First-principles data

Formula, Space group, Case, Functional, Remark, Result
LiZr2S4, "C2/m, #12", (100)-plane biaxial strain: -3.6%, DFT (r2SCAN), -, longest S bond length in the first coordination shell 2.591 angstrom; (100) out-of-plane strain 1.718 %
WPF, "P-6m2, #187", pressurized to 1 GPa, LDA (VWN), -, calculated band gap Eg 0.00 eV
Ta2NbCo9, P-3m1, "+2% biaxial strain in the (10-10) plane, other dimensions held", DFT (PBE), doubtful, elastic strain energy 16.10 meV/atom
MnFePtNi, "Cmmm, #65", pressurized to 4.5 GPa, WC, -, N(E) within ~0.2 eV of EF 1.076 states/eV per atom; spin polarisation near the Fermi level -8.92 %; maximum site-projected spin moment 2.553 μ_B